We ran PBE on Na₃Ge (P6₃/mmc) and found that its formation energy is -0.01 eV per atom.
When LaMo₂Re₂Si₂ (Cmmm) is calculated with r²SCAN, the shear modulus is 101 GPa and the Young's modulus is 247 GPa.